First-principles data

C24H30Cl2N2O6 (P-1) was studied in r2SCAN+rVV10, where its average Bader charge of C equals 0.27 e, its average Bader charge of H equals 0.14 e, its average Bader charge of O equals -1.25 e, its average Bader charge of N equals -1.32 e and its average Bader charge of Cl equals -0.25 e.

Within r2SCAN, Co3 La1 Zn2 (No. 191) is found to have an average Bader charge of La of 1.42 e, an average Bader charge of Co of -0.32 e and an average Bader charge of Zn of -0.23 e.

Within r2SCAN+rVV10, C8H12N2O2 (No. 14) is found to have an average Bader charge of C of 0.22 e, an average Bader charge of H of 0.06 e, an average Bader charge of O of -0.60 e and an average Bader charge of N of -0.67 e.

TaNb12Sn3 (Pmmm) was studied in r2SCAN, where its average Bader charge of Ta equals -0.33 e, its average Bader charge of Nb equals 0.28 e and its average Bader charge of Sn equals -1.01 e.

V2MoSe2S4 (P3m1) was studied in r2SCAN+rVV10, where its average Bader charge of V equals 1.53 e, its average Bader charge of Mo equals 1.03 e, its average Bader charge of Se equals -0.50 e and its average Bader charge of S equals -0.77 e.

Within r2SCAN, In5 Ru6 Ta1 (No. 65) is found to have an average Bader charge of Ta of 1.43 e, an average Bader charge of Ru of -0.70 e and an average Bader charge of In of 0.55 e.

Within r2SCAN, In1 La1 Pd1 (No. 62) is found to have an average Bader charge of La of 1.41 e, an average Bader charge of Pd of -1.23 e and an average Bader charge of In of -0.17 e.

Rh2TiAl (I4/mmm) was studied in r2SCAN, where its average Bader charge of Rh equals -1.66 e, its average Bader charge of Ti equals 1.53 e and its average Bader charge of Al equals 1.78 e.

Within r2SCAN+rVV10, SrSbF (P21/m) is found to have an average Bader charge of Sr of 1.58 e, an average Bader charge of Sb of -0.70 e and an average Bader charge of F of -0.88 e.

Within r2SCAN, Al6 Mn1 Ti1 (No. 123) is found to have an average Bader charge of Ti of 0.88 e, an average Bader charge of Mn of -0.88 e and an average Bader charge of Al of 0.00 e.

Ag3 La2 Pd1 Sn4 (No. 115) was studied in r2SCAN, where its average Bader charge of La equals 1.57 e, its average Bader charge of Pd equals -0.82 e, its average Bader charge of Ag equals -0.61 e and its average Bader charge of Sn equals -0.12 e.

Cl6 Fr2 Pa1 (No. 164) was studied in r2SCAN+rVV10, where its average Bader charge of Fr equals 0.89 e, its average Bader charge of Pa equals 2.48 e and its average Bader charge of Cl equals -0.71 e.